DFT results

inverse Heusler CoMn2Si by DFT-PBE (remark: doubtful) -> average volume per atom 11.1 A^3/atom
Nb3AsP2 (Cm), +1% biaxial strain in the (010) plane by PET-MAD-S 1.6 (machine-learned potential) -> average volume per atom 16.7 A^3/atom